crystal & symmetry & functional & mean electron mass [electron masses] \\
\hline
Tl$_2$YSbS$_4$ & R$\bar{3}$m, No. 166 & DFT-r2SCAN & 0.29 \\
Cd$_2$SbI & Pna2$_1$, No. 33 & r2SCAN+rVV10 & 0.12 \\
BaS & P6$_3$/mmc, No. 194 & DFT-r2SCAN & 0.53 \\
ZrSeS & P3m1 & HSE06 with spin-orbit coupling where it matters & 0.66 \\
RbCa$_2$Nb$_3$O$_{10}$ & P4/mmm, No. 123 & DFT-r2SCAN & 0.46 \\
Sc2Se3 & C2/m & DFT-r2SCAN & 0.40 \\
Tl$_2$SeO$_3$ & P$\bar{3}$, No. 147 & r2SCAN+rVV10 & 0.79 \\
Mg$_2$AsI & P$\bar{3}$m1, No. 164 & r2SCAN+rVV10 & 0.53 \\
Ba$_3$PbS$_4$ & Pm$\bar{3}$m, No. 221 & DFT-r2SCAN & 0.26 \\
LiBeSb & F$\bar{4}$3m, No. 216 & DFT-r2SCAN & 0.31 \\
La$_4$O$_5$Te & P$\bar{3}$m1, No. 164 & DFT-r2SCAN & 1.06 \\
LiBiO$_2$ & Ibam, No. 72 & DFT-r2SCAN & 0.37 \\
FeOCl-type ZrNCl & - & r2SCAN, without spin-orbit coupling & 0.56 \\
TlF & P4/nmm, No. 129 & r2SCAN+rVV10 & 0.36 \\
RbCrSe$_2$ & R$\bar{3}$m, No. 166 & r2SCAN+rVV10 & 0.48 \\
alpha-LiSiON & - & DFT-r2SCAN & 0.52 \\
K2AgPBr6 & R-3 & r2SCAN+rVV10 & 0.38 \\
Tl2TeO3 & C2 & DFT-r2SCAN & 1.45 \\
half-Heusler HfCoSb & F$\bar{4}$3m, No. 216 & DFT-r2SCAN & 1.30 \\
Ba$_3$AsN & P6$_3$/mmc, No. 194 & DFT-r2SCAN & 0.45 \\
In$_2$Te$_5$(I) & - & r2SCAN+rVV10 & 0.35 \\
Mg2Sn(CN2)N2 & I-4m2 & DFT-r2SCAN & 0.47 \\
Na$_3$AgS$_2$ & Ibam, No. 72 & DFT-r2SCAN & 0.42 \\
PoO2 & P-3m1 & r2SCAN+D4 & 0.93 \\
CsMgI$_3$ & P6$_3$/mmc, No. 194 & r2SCAN+rVV10 & 0.54 \\
Cd(OH)Br & P6$_3$mc, No. 186 & r2SCAN+rVV10 & 0.28 \\
RuBi$_4$I$_2$ & I4/m, No. 87 & r2SCAN+rVV10 & 0.72 \\
Sr2GaSbO6 & I4/m & DFT-r2SCAN & 0.31 \\
InHfS3Cl & Pmma & r2SCAN+rVV10 & 0.73 \\
ZrIrBi & F$\bar{4}$3m, No. 216 & r2SCAN+D4 & 0.11 \\
CaMnAsH & R$\bar{3}$m, No. 166 & DFT-r2SCAN & 1.49 \\
Ag2Cd5In4Se12 & P21 & r2SCAN+rVV10 & 0.12 \\